Simulation summary

clean (0001) surface of cobalt, N atom (bonded to N and O, and to Co of the surface) of intact adsorbed N2O, surface coverage 1.19 nm⁻² by PBEsol ΔSCF on r2SCAN+rVV10 geometries (remark: at best metastable, as a reacted form is lower) → E_B(N 1s) (E_F = 0, calibrated to one experimental line) 399.40 eV
polar orthorhombic (Pca21) Hf0.5Zr0.5O2 with Sn on 6.25% of the cation sites, (111) thin film under -2% biaxial strain, one quasirandom Hf15Zr15Sn2O64 supercell by HSE06 on r2SCAN+rVV10 geometries (remark: not checked against measurements) → computed bandgap energy (counting any defect levels) 5.53 eV
initially bare 4H-SiC(11-20), after adsorbing 1.9 H per nm², 1.07 nm² cell by HSE06//r2SCAN+rVV10 (remark: r2SCAN+rVV10 missed its lab check on level shifts) → highest occupied state of the slab's upper half relative to the vacuum level -5.79 eV, conduction band minimum of the slab's upper half relative to vacuum -4.20 eV
O diffusion along the Σ27 (115)[1-10] symmetric tilt grain boundary in fcc Cu by PBEsol (remark: the same calculation in r2SCAN missed its lab check) → activation energy for diffusion along [1-10] (including any defect formation energy) 0.37 eV, activation energy for diffusion along [55-2] (including any defect formation energy) 1.31 eV, activation energy difference relative to bulk diffusion, along the easiest direction -0.20 eV, Q_gb,min − Q_bulk + E_seg -1.00 eV
alpha-Al2O3, complex formed by a nitrogen substitutional on oxygen and a germanium substitutional on aluminum, most stable geometry for each charge state by r2SCAN (remark: the supercell may bias an open shell's anisotropy; not checked against measurements) → gradient of formation energy against tensile biaxial strain, (001) plane, charge +1, p-type limit (E_F at VBM) -32 meV/%, strain sensitivity of the defect formation energy under [100] uniaxial tensile stress, signed minimum over orientations (q = +1, Fermi level at VBM) -31 meV/%, strain coefficient of the formation energy (tension positive) for uniaxial loading along [100] with free lateral relaxation, most positive over orientations, charge +1, Fermi level at E_V -1 meV/%
Zn_Hf near the a-HfO2/a-InGaZn4O7 interface, d = 5.9 Å from interface 1 into a-HfO2, local coordination 6 × O by r2SCAN (remark: one site in one model; includes a wider rearrangement of the stack; involves a charge at which the stack's own anions bond to each other; not converged with the cell's size; the same calculation in HSE06 missed its lab check) → effective correlation energy U for defect charge q = -1 -0.50 eV
clean p(2×2)-reconstructed Ge(100) surface with asymmetric dimers, band of the rock of CH3 bonded to Si (mixed with the antisymmetric Si-C stretch of CH3 bonded to Si; the 2nd highest in wavenumber of 3 such; 2 modes per cell) at the reacting site after the step SiMe3(NMe2) → SiMe3* + NMe2*, A_cell = 1.3 nm² by rev-vdW-DF2 (remark: not checked against measurements; the product may have lower forms) → I_IR per cell (E ⊥ surface) 1.3 km/mol
amorphous 3:1:1 indium-gallium-zinc oxide, In atom (bonded to 5 O; 3.64 Å from the defect) at an O vacancy with one H 3.6 Å away (charge -1; as H on metal; the missing O was bonded to 2 In and 1 Zn; the metals nearest to the vacant site are In at 1.6 Å, In at 2.1 Å, In at 2.2 Å, Zn at 2.6 Å and Zn at 3.1 Å) by HSE06 on r2SCAN geometries (remark: such values missed their lab check, which had only other elements; a learned potential made the glass; it may ionize in a larger cell; metals trap two of the electrons, and in HSE06 such forms are almost never as stable as charge +1) → ¹¹⁵In quadrupolar coupling constant C_Q 193 MHz